Simulation summary

compound, space group, case, theory, calculated band gap [eV], expt.
ordered Hf0.75Zr0.25O2, P-4m2, biaxially strained by -1% in the (110) plane, HSE06@PBE, 6.33, -
Sn2Te3, R-3m, biaxially strained by -1.5% in the (0001) plane, rVV10, 0.00, -
CdMnSe2, Cm, biaxially strained by +1.6% in the (001) plane, PBE0, 2.68, -
ordered NiZr0.5Ti0.5, C2/m, at 2.5 GPa, DFT-r2SCAN, 0.00, -
C4Se6, P2_1/c, at 4 GPa, HSE06+D3(BJ), 1.58, -
Ta3W2Co, Cmmm, on the lattice of Ta3W2Mo, DFT-PBEsol, 0.00, -
Ti5TaSb2, P-4m2, -, DFT-PBEsol, 0.00, -
Au3Ni4In2, C2/m, "+2% (001) biaxial strain, out-of-plane dimension fixed", HSE03+SOC, 0.00, -
Fe5CoRh2, I4/mmm, biaxially strained by -1.5% in the (001) plane, rMS-RPBEl, 0.00, -
Ra2Sr2SiGe, P-4m2, -, DFT-PBEsol, 0.00, -
M'-LuTaO4, P2/c, +2% biaxial strain in the (100) plane, DFT-HSE06, 5.80, -
CsTaF6 (cesium hexafluorotantalate), R-3, constrained to the TlTaF6 lattice, DFT-HSE06, 8.67, -
CoSi2 (cobalt disilicide), Pnnm, -, HSEsol, 0.00, -
C4Cl4S3, P-1, -, optPBE-vdW, 1.67, -
Ti4C2PSe, P-6m2, -, DFT-HSE06, 0.00, -
monoclinic barium bismuthate, C2/m, sheared by +3.6% between the [010] and [100] axes, DFT-PBEsol, 0.00, -
MoRu6Co3, P3m1, "+3% biaxial strain in the (10-10) plane, other dimensions held", DFT-r2SCAN, 0.00, -
Sr3Zn2Sn2, Immm, -, BEEF-vdW, 0.00, -
GaAl5P4As2, Cm, biaxially strained by +1% in the (001) plane, HSE06@PBE, 2.25, -
Ca3La6BC2Ga3, C2/m, -, optB88-vdW, 0.00, -
Sr2HfPt4Ga3, P-4m2, -, DFT-HSE06, 0.00, -
HfZrTa2NbC5, Imm2, biaxially strained by -1.5% in the (001) plane, DFT-PBEsol, 0.00, -
Ti4Ni2Si3Ge, Amm2, on the lattice of Ti4Pd2Si3Ge, DFT-PBEsol, 0.00, -
Sc2CoAs, Amm2, biaxially strained by -2.4% in the (010) plane, WC, 0.00, -
Au2AgPd7Sn2, Cm, -, SCAN+rVV10, 0.00, -
MgZnBiSbN4, Pc, biaxially strained by -1% in the (001) plane, DFT-HSE06, 1.59, -
ordered Cd0.75Hg0.25Se, Pmm2, -, HSEsol, 0.94, -
Mg6Te5Se, C2/m, -1.2% axial strain in the [010] direction, DFT-HSE06, 1.09, -
C6H9N5Pd, P-1, at 8 GPa, DD-r2SCANH, 5.39, -
Sr3Ca3As4N2, P-62m, -, DFT (LDA), 0.00, -
B-tantalum pentoxide, -, +2.25% axial strain in the [100] direction, CAM-B3LYP, 7.65, unstrained Ta2O5 (phase not stated): band gap 3.9 eV
ordered In0.75Ga0.25S, Cm, biaxially strained by -2% in the (100) plane, TPSSh, 1.99, -